DFT-r2SCAN run on La₃Si₈Th (P6/mmm) finished: net magnetization = 0.00 μB per atom
Boltzmann equation in PET-MAD, on a structure that the potential relaxed and DFT didn't run on S₃SbSc (Pnma), temperature: 300 finished: wave-like tunneling fraction of κL at room temperature from the Boltzmann transport equation with a machine learning potential = 4.63 %, relative contribution of four-phonon processes to the scattering of heat-carrying modes at room temperature, from the Boltzmann transport equation with a machine-learned potential = 7.5 %, cutoff MFP giving half of the total lattice thermal conductivity at room temperature by the BTE with a machine-learned force field = 25.2 nm, lattice contribution to the a-axis thermal conductivity at room temperature (MLFF + BTE) = 1.38 W/mK, bb component of the lattice thermal conductivity tensor at room temperature (BTE with MLIP force constants) = 7.31 W/mK, MLIP-based BTE lattice thermal conductivity along c at room temperature = 1.74 W/mK
DFT-r2SCAN run on CaH₆O₆Sn₂ (R-3) finished: mass density = 3.26 g/cm3, energy above the lowest-energy combination of other phases = 57 meV per atom, energy of cohesion = 4.07 eV/atom
DFT-PBEsol run on Pt₃Ti₅(10-11) slab (P6₃/mcm) finished: γ_surf = 2.25 J m⁻²
r2SCAN+rVV10 run on AuPtSr₂ (Fm-3m) finished: ΔHf = -0.77 eV/atom
DFT-r2SCAN run on Na₄OPd₂(001) slab (P4/nmm) finished: γ_surf = 0.36 J m⁻²
DFT-r2SCAN run on delafossite CuLaO₂ finished: optical dielectric constant calculated with r2SCAN = 4.55
DFT-r2SCAN run on Li3MgB6C6 (P-31m) finished: shear modulus = 88 GPa, modulus of elasticity = 220 GPa
PBEsol, of the electrons alone, at long wavelengths run on KSrIrWO6 (F-43m) finished: refractive index n = 2.998, optical anisotropy Δn = 0.000
r2SCAN+rVV10 run on Cs2Hg2ZnTe4 (Ibam) finished: calculated band gap Eg = 1.41 eV
r2SCAN, for the best-conducting or the mean polarisation run on La₂O₇Sb₂ (Fd-3m) finished: lowest plasmon energy ħω_p (highest-conductivity or averaged polarization) = 1.12 eV
r2SCAN+rVV10 run on CuInTeS (I212121) finished: shear modulus = 23 GPa, modulus of elasticity = 61 GPa